Simulation summary

Y5MgGa4 [P4/mmm] / r²SCAN / colour CIELAB (L*) 83 / colour CIELAB (a*) 0.00 / colour CIELAB (b*) -1 / colour CIELAB (C*) 1
ScNiPtZn [I4̄m2] / r²SCAN / colour CIELAB (L*) 79 / colour CIELAB (a*) 1 / colour CIELAB (b*) 10 / colour CIELAB (C*) 10
ErHCl [R3̄m] / r²SCAN+rVV10 / colour CIELAB (L*) 62 / colour CIELAB (a*) -5 / colour CIELAB (b*) 4 / colour CIELAB (C*) 7
ZrSnS₂ [R3̄m] / r²SCAN / colour CIELAB (L*) 70 / colour CIELAB (a*) 12 / colour CIELAB (b*) 0.00 / colour CIELAB (C*) 12
PtSn2 [P21/c] / r²SCAN / colour CIELAB (L*) 77 / colour CIELAB (a*) -1 / colour CIELAB (b*) -7 / colour CIELAB (C*) 7
Mg₂ZnAl₉ [P4/mmm] / r²SCAN / colour CIELAB (L*) 95 / colour CIELAB (a*) -1 / colour CIELAB (b*) -1 / colour CIELAB (C*) 2
Rh₄InGa₃ [I4/mmm] / r²SCAN / colour CIELAB (L*) 74 / colour CIELAB (a*) 0.00 / colour CIELAB (b*) -2 / colour CIELAB (C*) 2
YAsS [I4/mmm] / r²SCAN / colour CIELAB (L*) 71 / colour CIELAB (a*) 13 / colour CIELAB (b*) 22 / colour CIELAB (C*) 26
Cu3Ag [R-3m] / r²SCAN / colour CIELAB (L*) 86 / colour CIELAB (a*) 1 / colour CIELAB (b*) 11 / colour CIELAB (C*) 11
PdZn₃ [I4/mmm] / r²SCAN / colour CIELAB (L*) 81 / colour CIELAB (a*) -1 / colour CIELAB (b*) 3 / colour CIELAB (C*) 3
Ca₂CuAu₆ [P3̄m1] / r²SCAN / colour CIELAB (L*) 84 / colour CIELAB (a*) 3 / colour CIELAB (b*) 7 / colour CIELAB (C*) 8
Ti₂MnAu [P4/mmm] / r²SCAN / colour CIELAB (L*) 76 / colour CIELAB (a*) 1 / colour CIELAB (b*) 4 / colour CIELAB (C*) 4
LaPt₃Al₂ [Cmcm] / r²SCAN / colour CIELAB (L*) 77 / colour CIELAB (a*) 4 / colour CIELAB (b*) 2 / colour CIELAB (C*) 4
Nb₃AuC [Cmcm] / r²SCAN / colour CIELAB (L*) 80 / colour CIELAB (a*) -2 / colour CIELAB (b*) 3 / colour CIELAB (C*) 4
Pd₇AgAs₂ [I4/mmm] / r²SCAN / colour CIELAB (L*) 77 / colour CIELAB (a*) 2 / colour CIELAB (b*) 1 / colour CIELAB (C*) 2
La3Ge4 [Immm] / r²SCAN / colour CIELAB (L*) 71 / colour CIELAB (a*) 1 / colour CIELAB (b*) -6 / colour CIELAB (C*) 6
Li2PdPtH6 [R-3] / r²SCAN / colour CIELAB (L*) 77 / colour CIELAB (a*) -8 / colour CIELAB (b*) -15 / colour CIELAB (C*) 16
V₅C₂ [C2/c] / r²SCAN / colour CIELAB (L*) 80 / colour CIELAB (a*) 1 / colour CIELAB (b*) 0.00 / colour CIELAB (C*) 1
Sc₂Zn₁₆Sn [R3m] / r²SCAN / colour CIELAB (L*) 83 / colour CIELAB (a*) 0.00 / colour CIELAB (b*) -5 / colour CIELAB (C*) 5
Mn2TaSi [Fm-3m] / r²SCAN / colour CIELAB (L*) 78 / colour CIELAB (a*) 0.00 / colour CIELAB (b*) -3 / colour CIELAB (C*) 3
SrYAu [P4/nmm] / r²SCAN / colour CIELAB (L*) 76 / colour CIELAB (a*) 5 / colour CIELAB (b*) 13 / colour CIELAB (C*) 14
LiHfSnS₄ [Imma] / r²SCAN / colour CIELAB (L*) 59 / colour CIELAB (a*) 0.00 / colour CIELAB (b*) 8 / colour CIELAB (C*) 8
Sc4NS [C2/m] / r²SCAN / colour CIELAB (L*) 72 / colour CIELAB (a*) 2 / colour CIELAB (b*) 6 / colour CIELAB (C*) 7
V₂FePd [P4/mmm] / r²SCAN / colour CIELAB (L*) 82 / colour CIELAB (a*) 1 / colour CIELAB (b*) -1 / colour CIELAB (C*) 2
BaIrO₃ [P6₃mc] / r²SCAN / colour CIELAB (L*) 41 / colour CIELAB (a*) 3 / colour CIELAB (b*) -10 / colour CIELAB (C*) 10
Cu3Ti4O12 [Im-3] / r²SCAN / colour CIELAB (L*) 59 / colour CIELAB (a*) 2 / colour CIELAB (b*) 6 / colour CIELAB (C*) 6
V₃Cr₂Al [P4/mmm] / r²SCAN / colour CIELAB (L*) 79 / colour CIELAB (a*) -2 / colour CIELAB (b*) -2 / colour CIELAB (C*) 3
Sc2ZnSb [Amm2] / r²SCAN / colour CIELAB (L*) 70 / colour CIELAB (a*) -1 / colour CIELAB (b*) -3 / colour CIELAB (C*) 3
InGa3Sn2 [Cmcm] / r²SCAN / colour CIELAB (L*) 92 / colour CIELAB (a*) -1 / colour CIELAB (b*) -1 / colour CIELAB (C*) 1
Y2NiAl8 [P4/mmm] / r²SCAN / colour CIELAB (L*) 80 / colour CIELAB (a*) -1 / colour CIELAB (b*) -2 / colour CIELAB (C*) 2
Y₃ScAl₄ [P4/mmm] / r²SCAN / colour CIELAB (L*) 82 / colour CIELAB (a*) 0.00 / colour CIELAB (b*) 2 / colour CIELAB (C*) 2
PdGeAs₄ [P2₁/c] / r²SCAN / colour CIELAB (L*) 81 / colour CIELAB (a*) 0.00 / colour CIELAB (b*) 0.00 / colour CIELAB (C*) 0.00